Calculated properties

Formula & Symmetry & System & Functional & Remark & Result \\
\hline
4H-SiC & P63mc & Ti on Si's site next to interstitial C, in its lowest form at each charge & DFT-HSE06 & not checked against measurements & change in formation energy at a hydrostatic volume change of -1.5% (charge 0) 333 meV; change in formation energy at a hydrostatic volume change of +1.5% (charge 0) -325 meV; change in formation energy at -2% biaxial strain in the (001) plane (charge 0) 1085 meV; change in formation energy at +2% biaxial strain in the (001) plane (charge 0) -1068 meV; change in formation energy at -1% strain under uniaxial stress along [100] in the most favourable orientation (charge 0) 113 meV; change in formation energy at +1% strain under uniaxial stress along [100] in the most favourable orientation (charge 0) -270 meV \\
amorphous In-Ga oxide (In:Ga = 2:1) & - & O atom (of a hydroxyl; neighbours In at 2.22 Å (which has 5 O), Ga at 2.22 Å (6 O), In at 2.43 Å (6 O); H at 0.971 Å; 0.97 Å from the defect) at interstitial H (charge +1; as a hydroxyl; nearest metals In at 2.6 Å, Ga at 2.6 Å, In at 2.7 Å, In at 2.8 Å and In at 3.5 Å), 1 eV broadening, energy scale calibrated to ZnO's measured peak & r²SCAN with a full core hole & not checked against measurements; a learned potential made the glass & peak cross-section of the O K-edge absorption (the only peak) 1.54 Mb \\
Ni₂Al₃ & P3̄m1 & Zn diffusing by the vacancy mechanism, replacing nickel, with a nickel-site vacancy as its partner & RPBE on r²SCAN geometries & not checked against measurements & solute-vacancy binding energy (positive if they attract) 0.11 eV \\
F₂ on Si(111) whose top Si atoms each carry one Cl & - & molecularly adsorbed at 0.87 per nm² & r²SCAN+rVV10 & at best metastable, as a reacted form is lower in r2SCAN+rVV10 & net Bader charge on the adsorbate -0.03 e; vacuum level shift on adsorption 0.06 eV \\
single Hf adatom on one-layer WS₂ & - & - & r²SCAN+rVV10 & this method missed its lab check on barriers; the adatom is metastable, as it's lower once it enters or rearranges the surface; functionals disagree on its spin & hopping diffusion barrier in the easiest direction 0.689 eV \\
palladium (111) surface, bare before adsorption, with 5.1 × 10¹⁴ F atoms/cm² adsorbed & - & periodic surface cell, 0.79 nm² in area & r²SCAN+rVV10 & its electronic state is in doubt; r2SCAN+rVV10's magnetism here may be an artefact; this method missed its lab check on level shifts & work function 6.58 eV; change in work function from the unmodified surface 1.32 eV \\
the gas-phase protolysis Ga(C2H5)(CH3O)2 + CH3OH → Ga(CH3O)3 + C2H6 & - & - & PW6B95-D3(BJ)//ωB97X-D3(BJ) & - & reaction enthalpy at 298 K -57.8 kJ/mol \\
Si–Ge bond cleavage in SiH₂(OH)-GeH₃ (SiGe cluster model) by OH⁻ and N(CH₃)₄⁺ in aqueous solution & - & extra explicit H2O: 3, etchant: 1 mol/L, preassociated, mechanism: associative & LC-ωPBE-D3(BJ)/SMD//B3LYP-D4 & this method missed its lab check & Gibbs energy of the reactant complex relative to the separated reactants (25 °C) -21.2 kJ/mol; Gibbs energy of the first transition state relative to the separated reactants (Si-O forms and H transfer, 25 °C) 27.9 kJ/mol; Gibbs energy of the first intermediate relative to the separated reactants (adduct, 25 °C) 9.9 kJ/mol; Gibbs energy of the second transition state relative to the separated reactants (Si-Ge breaks, 25 °C) 13.0 kJ/mol; Gibbs energy of the second intermediate relative to the separated reactants (with the bond broken and a new group on the center, 25 °C) -20.8 kJ/mol; Gibbs energy of the third transition state relative to the separated reactants (H transfer, 25 °C) -10.2 kJ/mol \\
gallium zinc oxide (amorphous, 1 Ga per 1 Zn) & - & O atom (bonded to 1 Ga and 2 Zn; 3.86 Å from the defect) at an O vacancy holding two H (charge +2; as one H on metal and a hydroxyl; the missing O was bonded to 2 Ga and 1 Zn; nearest metals Zn at 1.7 Å, Ga at 1.8 Å, Ga at 3.0 Å, Ga at 3.1 Å and Ga at 3.6 Å) & LAK on r²SCAN geometries & such values missed their lab check; a learned potential made the glass; includes a lasting rearrangement of the glass & quadrupole coupling C_Q of ¹⁷O 4.95 MHz \\
(101) surface of α-cristobalite SiO₂ with 4.9 Q³ silanols/nm² & - & band of the Hf-C stretch of CH3 bonded to Hf (mixed with the torsion of OH bonded to Si; one mode per cell) at the reacting site after the step O-H* + Hf(MeCp)2Me(OMe) → O-Hf(MeCp)2Me* + MeOH, computational cell 1.6 nm² in area & DFT-PBEsol & such values missed their lab check in r2SCAN+rVV10; the product may have lower forms & harmonic wavenumber 462 cm-1 \\
theta-alumina & - & Mg substituting for Al adjacent to Hf substituting for Al (Mg_Al–Hf_Al), charge -1, spin 1/2, on the Al site with 6 O at a mean 1.93 Å and the Al site with 6 O at a mean 1.93 Å, about C1 symmetry, nucleus: Al with 4 O at 1.75 to 1.79 Å, 3.0 Å from the atom with the most spin & DD-PBE0 on HSE06 geometries & - & quadrupole coupling eQVzz/h of ²⁷Al -5.40 MHz; net spin on the atom (in its Voronoi cell) 0.094 electrons \\
thermal ALD of ZrSi₂ on Si-terminated ZrSi₂(021) (axes c < a < b) from ZrF₄, then Si₃H₈ & - & doses: 10 Pa for 2 s then 100 Pa for 10 s, with 5 s purges & a mean-field microkinetic model on optB88-vdW//rev-vdW-DF2 (worse than guessing on published processes) & this model missed its lab check; some by-products' volatility is assumed & lowest temperature of the ALD window (scanned from 50 to 400 °C) 325 °C; highest temperature of the ALD window (scanned from 50 to 400 °C) 400 °C \\
aqueous oxidation of the Si-H bond of SiH(NH₂)₂-H (a cluster model of H-rich nitride or polysilazane) by H₂O₂ & - & reactants plus 3 explicit H2O, etchant conc. 1 M, multistep oxidative route & ωB97M-V/C-PCM//B3LYP-D4 & this method missed its lab check; in ωB97M-V/SMD it lies below a neighboring minimum, so is no barrier from that side & Gibbs energy of the second transition state relative to the separated reactants (2 H transfers, 25 °C) 52.8 kJ/mol \\
CH₃NC(CH₂)N adsorbed on the Al-terminated NiAl(100) surface & - & - & rev-vdW-DF2 & this method missed its lab check & formation energy (against CH4(g), NH3(g) and H2(g)) 0.90 eV \\
AlN(0001) with 75% of a monolayer of F, counted per top Al atom & - & recoil ejection of AlF from the surface, 13.59 eV of recoil energy imparted along the outward normal to the entire AlF moiety, attached via 3 Al–N bonds with its Al lying 1.67 Å beneath the topmost atom, 1.00 nm² simulation cell, 0 K, single run & r²SCAN molecular dynamics & - & rise of the AlF (at 99.92 fs) 3.54 Å; rise of the AlF (at 122.37 fs) 4.02 Å \\
Al(N(CH3)2)3 adsorbed on Al-terminated RuAl(100) precovered with 6.2 CO per nm² & - & slab area 1.61 × 10⁻¹⁴ cm² per cell & optB88-vdW//rev-vdW-DF2 & the same calculation in rev-vdW-DF2 missed its lab check on clean surfaces; an adsorbed state may be short-lived & adsorption energy (negative if bound) -0.97 eV \\
baddeleyite-type hafnium oxide & - & W substituting for Hf adjacent to Si substituting for Hf (W_Hf–Si_Hf), charge +1, spin 1/2, about C1 symmetry, nucleus: Hf with 7 O at 2.07 to 2.24 Å, 3.47 Å from the atom with the most spin & r²SCAN on HSE06 geometries & - & net spin on the atom (in its Voronoi cell) 0.004 electrons \\
the aqueous cleavage of the W-O bond of WO2(OH)-OWO2OH (a cluster model of WO3) by HBr & - & 3 further explicit waters, etchant at 1 mol/L, its parts already together, a path on which the metal first binds the new group & PBE0-D3(BJ)/SMD//B3LYP-D4 & this method missed its lab check; the metal has fewer neighbors than in many solids, so may react far more easily than its film; the metal may hold too few waters; ωB97M-V's barriers on metals are below measured ones; forms with a further bridge, which can be much lower, were left out & Gibbs energy barrier at 25 °C (largest rise from the reactants or any minimum reached first) 49.0 kJ/mol; log10 of the Eyring rate per bond in s⁻¹ (25 °C, 1 mol/L of preassociated etchant) 4.2 \\
HF₂⁻-mediated Si–N bond scission in the SiBN model cluster Si(NH₂)₃-NHBH₂ in water & - & 3 additional explicit H₂O, etchant at 1 mol L⁻¹, associative reaction path & r²SCAN-D4/SMD//B3LYP-D4 & this method missed its lab check; the change with temperature is unreliable; probably overstates the barrier, as another protonated group would leave first; ωB97M-V's Si-N barriers are far below those from measured etch rates & log10 of the Eyring rate per bond in s⁻¹ (80 °C, 1 mol/L of etchant) 1.7 \\
aqueous-phase scission of the gallium–nitrogen bond in GaF₂(H₂O)-NHGa(OH)₂(H₂O) (a molecular model for GaN) by HF & - & 3 additional explicit H₂O, etchant at 1 mol L⁻¹, path starting with binding of the new group at the metal center & r²SCAN-D4/SMD//B3LYP-D4 & this method missed its lab check; includes the metal's uptake of water; the metal may hold too few waters; forms with a further bridge, which can be much lower, were left out & Gibbs energy of the reactant complex relative to the separated reactants (25 °C) -27.1 kJ/mol; Gibbs energy of the first transition state relative to the separated reactants (Ga-F forms and H transfer, 25 °C) -8.0 kJ/mol; Gibbs energy of the intermediate relative to the separated reactants (with the bond whole and a new group other than water on the metal, 25 °C) -35.7 kJ/mol; Gibbs energy of the second transition state relative to the separated reactants (Ga-N breaks and H transfer, 25 °C) 20.7 kJ/mol; Gibbs energy of the product complex relative to the separated reactants (25 °C) -63.2 kJ/mol \\
β-ZrF₄(100) bearing one additional ZrF₄ unit & - & reaction Zr* + F* + HBr(g) → ZrBr* + HF(g) at the added Zr atom (originally bonded to 6 F), periodic surface cell, 1.54 nm² in area & rev-vdW-DF2//r²SCAN+rVV10 & not checked against measurements & reaction energy of the ligand's uptake 0.31 eV \\
adsorbed SiH₂Cl₂ on tetragonal WSi₂(112) (Si termination, 18.5 W/nm² preadsorbed) & - & slab area 1.24 × 10⁻¹⁴ cm² per cell & rev-vdW-DF2 & the surface itself rearranges; an adsorbed state may be short-lived; it may split as it lands; the layer is metastable & shortest bond from adsorbate Cl to surface W 2.53 Å; shortest bond from adsorbate Si to surface W 2.45 Å; shortest bond from adsorbate H to surface W 1.82 Å; longest Cl-Si bond length within the adsorbate 2.30 Å; longest Si-H bond length within the adsorbate 1.83 Å \\
c-boron nitride & - & vacant B site adjacent to S substituting for N (Va_B–S_N), defect charge -1, electron spin 1/2, point symmetry close to C_3v & r²SCAN on HSE06 geometries & - & net spin on all the B atoms 0.06 electrons; net spin on all the N atoms 0.63 electrons; net spin on all the S atoms 0.31 electrons \\
wurtzite ZnO & P63mc & Ni on Zn's site, net spin 3 μB at charge +1 and 2 μB at charge 0 & DFT-HSE06 & such energies were too low in their lab check & vertical emission energy if radiative (electron capture at charge +1) 0.58 eV; vertical photoionization energy (electron release from charge 0) 2.40 eV; vertical emission energy if radiative (hole capture at charge 0) 0.15 eV; vertical photoionization energy (hole release from charge +1) 1.96 eV \\
reaction Rh(EtCp)(cod)* + O* → Rh(cyclo[CCH2CH2CHCHCH2CH2CH])(EtCp)* + OH* on Rh(100) & - & cod: 1,5-cyclooctadiene & harmonic transition-state theory on rev-vdW-DF2 & this method missed its lab check on barriers; an adsorbed state has a lower form, perhaps behind a barrier & log10 of the forward rate constant in s⁻¹ (200 °C, per site at unit coverages) 1.0; log10 of the forward rate constant in s⁻¹ (300 °C, per site at unit coverages) 3.0; log10 of the forward rate constant in s⁻¹ (400 °C, per site at unit coverages) 4.4 \\
TiN(001)/a-SiO₂/TiN(001) stack with 1.7 extra O atoms per nm² & - & Ti atom (bonded to 5 N at 2.01 to 2.16 Å and 1 F at 2.21 Å; bonded to the added F; in the electrode's outer plane) at F on O's site (2.0 Å into the amorphous SiO2 from the electrode's outer plane) in a stack & PBEsol ΔSCF on r²SCAN geometries & atoms' shifts narrowly missed their lab check; one small model of the interface & core-level Ti 2p binding-energy shift (relative to the same atom without the defect) 0.21 eV; initial-state part of the Ti 2p shift (relative to the same atom without the defect) 0.27 eV; final-state (screening) part of the Ti 2p shift (relative to the same atom without the defect) -0.06 eV \\
bixbyite indium oxide & - & Au substituting for In (Au_In), indium site having 6 oxygen neighbours, mean distance 2.19 Å, excess of spin-up over spin-down worth 1 μB at charge +1 and 0 μB at charge 0, charge +1 relaxed to a metastable form & HISS & one charge is never the lowest (negative U); such values missed their lab check & vertical emission energy if radiative (electron capture at charge +1) 0.99 eV; vertical photoionization energy (electron release from charge 0) 3.21 eV \\
Al(CH₃)₂Cl* → Al(CH₃)Cl* + CH₃* step on a mixed Al/Sc-terminated Al₃Sc(111) slab carrying 3.0 co-adsorbed Cp per nm² & - & slab area 2.03 × 10⁻¹⁴ cm² per cell & harmonic transition-state theory on RPBE//rev-vdW-DF2 & the surface itself rearranges; may include a further rebuilding of the surface; may be too fast, as any rise to the separated fragments isn't counted; the reactant is unbound in this method, so this means little & log10 of the forward rate constant in s⁻¹ (200 °C) 0.2; log10 of the forward rate constant in s⁻¹ (300 °C) 2.2; log10 of the forward rate constant in s⁻¹ (400 °C) 3.7 \\
zircon-type hafnium silicate & - & vacant Hf site adjacent to Si on the Hf site (Va_Hf–Si_Hf), charge 0, spin 1, about C1 symmetry, nucleus: Hf with 8 O at 1.99 to 2.37 Å, 2.37 Å from the atom with the most spin & PBEsol on HSE06 geometries & the isotropic part lacks core polarization & isotropic ¹⁷⁷Hf hyperfine coupling a -5.90 MHz; axial ¹⁷⁷Hf hyperfine coupling b (A∥ = a + 2b) -0.26 MHz \\
Si3≡Si• dangling bond near the HfSiO₄/Si(001) interface & - & 0.5 Å into the Si from interface 2, the lower (001) face of Si against HfSiO4, total charge 0, reaction: Si• + H2O → Si-OH + H & HISS & one path at one site in one model; the released atom ends up bonded, not free; an end point may not be fully relaxed; more than one step, with one saddle converged; not checked against measurements & reverse barrier 1.25 eV \\
SiF₄ adsorbed on Si-terminated NbSi₂(101̄2) precovered with 5.2 Cl per nm² & - & slab area 1.53 × 10⁻¹⁴ cm² per cell & r²SCAN+rVV10//rev-vdW-DF2 & the same calculation in rev-vdW-DF2 missed its lab check on clean surfaces & adsorption energy (negative if bound) -0.31 eV; change in adsorption energy from the clean surface (positive if weaker) -0.04 eV \\
B-segregated Ru(0001)/TiN(001) coincidence interface & - & substitution at the most compressed Ru site, coverage one solute per 1.01 nm², 16 and 11 surface cells matched, relative rotation 4.3°, TiN strained 3.1% and -0.2% & DFT-r2SCAN & not checked against measurements; an idealized interface, with no sites tried inside the TiN & segregation energy from an interstitial site in bulk Ru (negative if bound) -0.13 eV \\